Computed values

[revPBE+D3(BJ)] cubic cadmium fluoride(111) slab, 9.5 Å thick layer: electron affinity = 4.93 eV [measured: CdF2 (fluorite, Fm-3m): electron affinity 4 eV (single crystal, photoemission yield)]
[revPBE] CdHgS2, (11-20)-oriented film, t ≈ 8 Å, outermost S atoms replaced with Te: electron affinity = 3.80 eV
[GGA-PBE] CdHgSSe(11-20) slab in No. 156, 8.4 Å thick layer: electron affinity = 4.33 eV
[DFT-LDA] InSbSe3 in No. 160, two-dimensional crystal, 1L nanosheet (remark: doubtful): electron affinity = 5.25 eV